hydroxylated α-cristobalite SiO2(101) (single silanols, 4.9 OH/nm²), reaction O-AlMe2* + glycol → O-AlMe(OCH2CH2OH)* + CH4 (co-reactant's ligand exchange; following O-H* + AlMe3 → O-AlMe2* + CH4; the grafted Al is bonded to one O and one OH of the surface), in-plane supercell area of 1.63 nm²; r2SCAN+rVV10; zero-point correction to the barrier height measured from the adsorbed reactants -0.08 eV; ZPE contribution to the barrier height measured from the separated reactants -0.09 eV; zero-point contribution to the reaction energy, with reactants and products each at infinite separation -0.04 eV
Br-terminated Ge(100)-(2×1) (one Br per dimer atom), etch step H(g) → H (on the site's neighbour Ge), with the surface's Ge-Ge parted (the first reaction of H• near the Ge-Ge back bond of (*Ge)2(*GeBr)GeBr), simulation cell of 1.28 nm²; r2SCAN+rVV10 (remark: the saddle may be that of another motion); ΔZPE‡ (relative to the adsorbed state) 0.01 eV; zero-point vibrational energy (ZPVE) contribution to the transition state energy relative to isolated reactants 0.04 eV
Si(111) whose top-layer Si atoms each carry one H, etch step (*Si)SiBr3 + Br(g) → *Si• + SiBr4(g) (Br• breaking the last Si-Si back bond; once the site has reacted with 2 HBr), surface area of 1.15 nm² per cell; r2SCAN+rVV10; zero-point energy correction to the activation barrier, relative to the adsorbed state -0.01 eV